Calculations on the Cr-Pt compound Cr3Pt13 [Amm2] with PBEsol (remark: not the ground state) yield a formation energy of -0.14 eV/atom.
With PBEsol, we obtain for Zn3CdSe3Te [R3m] a formation energy of -0.55 eV/atom.
With HSE06, we obtain for YReNi4 [F-43m] (remark: doubtful: it includes the strain energy of another functional's geometry) a formation energy of -0.02 eV/atom.
Calculations on strontium lutetium niobium oxide (Sr2LuNbO6) [C2/m] with HSE06 yield a formation energy of -3.25 eV/atom.
With r2SCAN, we obtain for gold niobium telluride (Au3NbTe4) [P-42m] a formation energy of -0.13 eV/atom.
With r2SCAN+D4, we obtain for HgAg2SiSTe3 [Cm] (remark: doubtful: it includes the strain energy of another functional's geometry) a formation energy of -0.19 eV/atom.
Calculations on gallium titanium tin nitride (Ga3TiSn2N2) [P3m1] with r2SCAN+SOC yield a formation energy of -0.19 eV/atom.
Calculations on the Cr-Ir compound Cr3Ir [Immm] with MACE-MPA-0 (machine-learned potential) yield a formation energy of 0.03 eV/atom.
With HSE06, we obtain for PbZn5S4Te2 [R3] a formation energy of -0.71 eV/atom.
Calculations on WMoTl2CaO8 [R3m] with GAM (remark: doubtful: it includes the strain energy of another functional's geometry) yield a formation energy of -1.80 eV/atom.
With HSE06, we obtain for CsCl-type InSe (remark: doubtful: it includes the strain energy of another functional's geometry) a formation energy of -0.18 eV/atom. As measured, InSe (phase not stated) has a formation enthalpy of -118 kJ/mol, or -0.6115 eV/atom (powder, 298.15 K, uncertainty 13 kJ/mol, auxiliary data not documented, oxygen combustion calorimetry).
Calculations on Cd4ZnS4Se [P1] with N12 (remark: doubtful: it includes the strain energy of another functional's geometry) yield a formation energy of -0.58 eV/atom.
With HSE06, we obtain for SnGeS3 [P-31m] (remark: doubtful: it includes the strain energy of another functional's geometry) a formation energy of -0.24 eV/atom.
With r2SCAN, we obtain for CsHg2GaTe4 [I222] a formation energy of -0.53 eV/atom.
Calculations on the Ba-Mg compound Ba5Mg6 [P-6m2] with r2SCAN yield a formation energy of -0.05 eV/atom.
With HSE06, we obtain for lanthanum copper nitride (La3CuN3) [P4/mmm] a formation energy of -1.15 eV/atom.
With PBEsol, we obtain for MgHg4SSe4 [R3m] a formation energy of -0.38 eV/atom.
Calculations on FeBaTeO6 [P312] with mBEEF yield a formation energy of -1.93 eV/atom.
Calculations on the Ti-Ru-Al compound Ti3Ru2Al [P4/mmm] with r2SCAN yield a formation energy of -0.67 eV/atom.
Calculations on rock-salt HgSe (I4/mmm symmetry prior to optimization) with RPA@r2SCAN yield a formation energy of -0.08 eV/atom. Measurements on HgSe (F-43m) find a formation enthalpy of -43.3 kJ/mol.
Calculations on IrCo2NiSi4 [Pmmm] with PET-OMat-S (machine-learned potential) yield a formation energy of -0.32 eV/atom.
With r2SCAN+D3(BJ), we obtain for TaNbTe4 [R3m] a formation energy of -0.45 eV/atom.
Calculations on Cd3Pb2Se4Te [R3m] with optB88-vdW (remark: doubtful: it includes the strain energy of another functional's geometry) yield a formation energy of -0.44 eV/atom.
With PBEsol, we obtain for mawsonite SnFe2Cu6S8 (remark: not the ground state) a formation energy of -0.35 eV/atom.
Calculations on Al2MoO6 [P-31m] with r2SCAN yield a formation energy of -2.75 eV/atom.
Calculations on the Lu-Ga-Sn compound LuGaSn2 [P4/nmm] with r2SCAN+rVV10+SOC (remark: doubtful: it includes the strain energy of another functional's geometry) yield a formation energy of -0.37 eV/atom.
Calculations on yttrium oxide (Y2O3) [Pbcn] with r2SCAN yield a formation energy of -3.88 eV/atom. Experiment gives Y2O3 (C) a formation enthalpy of -1905.3 kJ/mol (298 K).
With AM05, we obtain for RhSbTe [Pmn21] a formation energy of -0.50 eV/atom.
With SCAN, we obtain for vanadium cobalt nickel silicide (V2CoNi2Si4) [P3m1] a formation energy of -0.22 eV/atom.
Calculations on HgAu2SiSe4 [Pmn21] with PET-OMAD-S (machine-learned potential) yield a formation energy of -0.14 eV/atom.
With MS1, we obtain for strontium zirconium titanium oxide (Sr2ZrTiO6) [P21/c] (remark: doubtful: it includes the strain energy of another functional's geometry) a formation energy of -3.38 eV/atom.
Calculations on ScRhGeAl4 [P4/mmm] with r2SCAN yield a formation energy of -0.62 eV/atom.